Simulation summary

an interstitial N2 molecule in amorphous InGaZnO4 of low density (5.53 g/cm³), charge 0, as an N2 molecule, with N bonded to no metal, and N bonded to no metal / r2SCAN (remark: a learned potential made the glass) / N–N bond length 1.094 Å / highest harmonic wavenumber of the defect with the host atoms frozen 2398 1/cm / average Bader charge of those N atoms -0.04 e
interstitial N₂ molecule in amorphous In-Ga-Zn oxide (In:Ga:Zn = 3:2:1), charge 0, as an N2 molecule, with N bonded to no metal, and N bonded to no metal / r2SCAN (remark: a learned potential made the glass) / N–N bond length 1.098 Å / highest harmonic wavenumber of the defect with the host atoms frozen 2342 1/cm / average Bader charge of those N atoms -0.07 e
interstitially incorporated N₂ molecule in amorphous gallium-zinc oxide (Ga:Zn molar ratio of 5:1), charge 0, as an N2 molecule, with N bonded to no metal, and N bonded to Ga at 2.27 Å / r2SCAN (remark: a learned potential made the glass) / N–N bond length 1.092 Å / highest harmonic wavenumber of the defect with the host atoms frozen 2405 1/cm / average Bader charge of those N atoms -0.03 e
interstitial N₂ molecule in amorphous In-Ga-Zn oxide (In:Ga:Zn = 2:3:1), charge 0, as an N2 molecule, with N bonded to Zn at 2.23 Å, and N bonded to no metal / r2SCAN (remark: a learned potential made the glass) / N–N bond length 1.099 Å / highest harmonic wavenumber of the defect with the host atoms frozen 2321 1/cm / average Bader charge of those N atoms -0.06 e
interstitial N₂ molecule in amorphous In-Ga-Zn oxide (In:Ga:Zn = 2:1:1), charge 0, as an N2 molecule, with N bonded to no metal, and N bonded to no metal / r2SCAN (remark: a learned potential made the glass) / N–N bond length 1.096 Å / highest harmonic wavenumber of the defect with the host atoms frozen 2365 1/cm / average Bader charge of those N atoms -0.04 e
interstitially incorporated N₂ molecule in amorphous indium-zinc oxide (In:Zn molar ratio of 5:1), charge 0, as an N2 molecule, with N bonded to In at 2.53 Å, and N bonded to In at 2.57 Å / r2SCAN (remark: a learned potential made the glass) / N–N bond length 1.099 Å / highest harmonic wavenumber of the defect with the host atoms frozen 2317 1/cm / average Bader charge of those N atoms -0.07 e
interstitially incorporated N₂ molecule in amorphous indium-zinc oxide (In:Zn molar ratio of 1:3), charge 0, as an N2 molecule, with N bonded to no metal, and N bonded to no metal / r2SCAN (remark: a learned potential made the glass) / N–N bond length 1.097 Å / highest harmonic wavenumber of the defect with the host atoms frozen 2343 1/cm / average Bader charge of those N atoms -0.07 e
interstitially incorporated N₂ molecule in amorphous indium-gallium oxide (In:Ga molar ratio of 1:2), charge 0, as an N2 molecule, with N bonded to In at 2.55 Å, and N bonded to Ga at 2.12 Å / r2SCAN (remark: a learned potential made the glass) / N–N bond length 1.093 Å / highest harmonic wavenumber of the defect with the host atoms frozen 2385 1/cm / average Bader charge of those N atoms -0.07 e